HfS<sub>4</sub>Sn in #115 by PBE → density of states within about 0.2 eV of the Fermi energy 0.123 states/eV per atom
Pt<sub>2</sub>SSe<sub>2</sub>Te in #6 by LAK → density of states within about 0.2 eV of the Fermi energy 0.175 states/eV per atom
PbCdTe2 in R-3m, -0.75% biaxial strain in the (0001) plane by LDA (remark: doubtful) → density of states within about 0.2 eV of the Fermi energy 0.152 states/eV per atom
CaIn<sub>3</sub>Sn<sub>3</sub>Zr in #99 by PBEsol → density of states within about 0.2 eV of the Fermi energy 0.501 states/eV per atom
tungsten mononitride in #187, at the lattice parameters of WC by AM05 → density of states within about 0.2 eV of the Fermi energy 0.493 states/eV per atom, mean Fermi velocity ⟨v<sub>F</sub>⟩ 7.132 10⁵ m/s
SnReS3Se in P3m1 by RPBE → density of states within about 0.2 eV of the Fermi energy 0.399 states/eV per atom, spin polarisation of the electronic states near the Fermi level 63.85 %, largest atomic spin magnetic moment 0.795 μB
HgPbTe<sub>2</sub> in #166, at p = 3 GPa by LDA → density of states within about 0.2 eV of the Fermi energy 0.358 states/eV per atom, mean Fermi velocity ⟨v<sub>F</sub>⟩ 7.276 10⁵ m/s
Pt2Ni2GeSi3 in Pm, +3.6% uniaxial strain along [001] by PBE → density of states within about 0.2 eV of the Fermi energy 0.304 states/eV per atom, E(ε) − E(0) 9.046 meV atom⁻¹, uniaxial stress (+ tensile, − compressive) 5.557 GPa
Al<sub>2</sub>LaPb<sub>2</sub> in #164 by TPSS (remark: doubtful) → density of states within about 0.2 eV of the Fermi energy 0.514 states/eV per atom
Br<sub>2</sub>InP<sub>2</sub>V in #187 by LDA → density of states within about 0.2 eV of the Fermi energy 0.535 states/eV per atom
GaPt<sub>7</sub> in #225 by r²SCAN → density of states within about 0.2 eV of the Fermi energy 1.069 states/eV per atom
Al<sub>2</sub>CuO<sub>4</sub>Tl in #187 by LAK → density of states within about 0.2 eV of the Fermi energy 0.128 states/eV per atom, spin polarisation of the electronic states near the Fermi level -65.44 %, largest atomic spin magnetic moment 0.199 μB